First-principles data

[r²SCAN] (102)-oriented Mn₄CoGa surface (P4₂/mmc): surface energy = 1.9 J/m2
[r²SCAN] Ba2Fe3RuGe4 (C2), (110) surface: surface energy = 0.8 J/m2
[r²SCAN] LiFeP2O7 (P-1), (01-2) surface (remark: perhaps lowered by a distortion): surface energy = 0.6 J/m2
[r²SCAN] KBaNbMoO6 (Fddd), (010) surface: surface energy = 1.3 J/m2
[r²SCAN] (210)-oriented Mg₃GePo₄ surface (Pm3̄m): surface energy = 0.3 J/m2
[r²SCAN] (022̄1)-oriented BeCrN₂ surface (R3m), non-spin-polarized (remark: may be polar): surface energy = 2.6 J/m2
[r²SCAN] (100)-oriented Ba₃SrTa₂Mo₂O₁₂ surface (Pn3̄m): surface energy = 1.3 J/m2
[r²SCAN] (111)-oriented Th₂NiC surface (Cmcm), non-spin-polarized: surface energy = 1.1 J/m2
[r²SCAN+rVV10] LiTlBr4 (P21/c), (101) surface: surface energy = 0.2 J/m2
[r²SCAN] (111)-oriented TaMn surface (Pm3̄m), non-spin-polarized: surface energy = 3.7 J/m2
[r²SCAN+rVV10] (013̄)-oriented Cs₁₀Rb₂TiPb₅Sn₃S₄ surface (P1̄): surface energy = 0.3 J/m2
[r²SCAN] ZrFe3Co8Al4 (I4/mmm), (101) surface: surface energy = 2.6 J/m2
[r²SCAN] (021)-oriented Zr₃O surface (Cmmm): surface energy = 1.9 J/m2
[r²SCAN] (011̄2)-oriented Ni₂FeSbO₆ surface (R3) (remark: may be polar): surface energy = 1.4 J/m2
[r²SCAN] (211)-oriented BaTcO₃ surface (Pm3̄m): surface energy = 1.5 J/m2
[r²SCAN] (021)-oriented MnV₅N₃ surface (Cm): surface energy = 2.5 J/m2